SiGe₂N₄ (No. 74) was studied in GGA-PBEsol, where its average distance from Ge to its 4 nearest neighbors equals 1.924 angstrom. Within GGA-PBEsol, GeSiO₄ (No. 5) is found to have an average distance from Ge to its 4 nearest neighbors of 1.750 angstrom. Within GGA-PBEsol, HfGeSi₄N₈ (No. 6) is found to have an average distance from Ge to its 4 nearest neighbors of 1.879 angstrom and an average distance from Hf to its 4 nearest neighbors of 1.994 angstrom. SnGeSi₂O₈ (No. 1) was studied in GGA-PBE (remark: doubtful), where its average distance from Ge to its 4 nearest neighbors equals 1.763 angstrom. Within GGA-PBE, GeSi₂O₆ (No. 5) (remark: doubtful) is found to have an average distance from Ge to its 4 nearest neighbors of 1.768 angstrom. Within r2SCAN meta-GGA, SnZn₂GeN₄ (No. 7) is found to have an average distance from Ge to its 4 nearest neighbors of 1.869 angstrom. ScGe₂NbTe₈ (No. 8) was studied in GGA-PBEsol, where its average distance from Ge to its 4 nearest neighbors equals 2.709 angstrom. Within GGA-PBEsol, GeSiN₂O (No. 9) (remark: doubtful) is found to have an average distance from Ge to its 4 nearest neighbors of 1.813 angstrom. Within GGA-PBEsol, SnMg₂GeN₄ (No. 7) is found to have an average distance from Ge to its 4 nearest neighbors of 1.888 angstrom. GeSi2N4 (Pm) was studied in GGA-PBE, where its average distance from Ge to its 4 nearest neighbors equals 1.826 angstrom. Mg₂SiGeN₄ (No. 7) was studied in GGA-PBEsol, where its average distance from Ge to its 4 nearest neighbors equals 1.864 angstrom and its average distance from Si to its 4 nearest neighbors equals 1.756 angstrom. SnSiGeN4 (Pm) was studied in r2SCAN meta-GGA, where its average distance from Ge to its 4 nearest neighbors equals 1.875 angstrom and its average distance from Si to its 4 nearest neighbors equals 1.760 angstrom. Sn₂SiGeO₈ (No. 1) was studied in r2SCAN meta-GGA, where its average distance from Ge to its 4 nearest neighbors equals 1.743 angstrom. Within GGA-PBEsol, ScLuGe₂O₇ (No. 5) is found to have an average distance from Ge to its 4 nearest neighbors of 1.760 angstrom. Si3GeO8 (P3) was studied in GGA-PBE (remark: doubtful), where its average distance from Ge to its 4 nearest neighbors equals 1.761 angstrom. Within GGA-PBEsol, Sn₂SiGeS₄Se₄ (No. 5) is found to have an average distance from Ge to its 4 nearest neighbors of 2.295 angstrom and an average distance from Si to its 4 nearest neighbors of 2.207 angstrom. Within GGA-PBEsol, LaGe₂TaO₈ (No. 119) (remark: doubtful) is found to have an average distance from Ge to its 4 nearest neighbors of 1.781 angstrom. SnSi₄GeN₈ (No. 6) was studied in r2SCAN meta-GGA, where its average distance from Ge to its 4 nearest neighbors equals 1.863 angstrom and its average distance from Si to its 4 nearest neighbors equals 1.746 angstrom. Ti₂GeO₆ (No. 5) was studied in GGA-PBEsol, where its average distance from Ge to its 4 nearest neighbors equals 1.749 angstrom and its average distance from Ti to its 4 nearest neighbors equals 1.809 angstrom. Within DFT-LDA, Zn₂SiGeN₄ (No. 7) is found to have an average distance from Ge to its 4 nearest neighbors of 1.850 angstrom and an average distance from Si to its 4 nearest neighbors of 1.745 angstrom. Within GGA-PBEsol, Mg₂SiGeO₆ (No. 8) is found to have an average distance from Ge to its 4 nearest neighbors of 1.764 angstrom and an average distance from Si to its 4 nearest neighbors of 1.677 angstrom. SnGeF4 (C2221) was studied in GGA-PBE, where its average distance from Ge to its 4 nearest neighbors equals 2.070 angstrom. Sn₂GeSi₅ (No. 1) was studied in GGA-PBEsol, where its average distance from Ge to its 4 nearest neighbors equals 2.477 angstrom. Sn₂SiGeS₈ (No. 5) was studied in GGA-PBE, where its average distance from Ge to its 4 nearest neighbors equals 2.248 angstrom and its average distance from Sn to its 4 nearest neighbors equals 2.449 angstrom.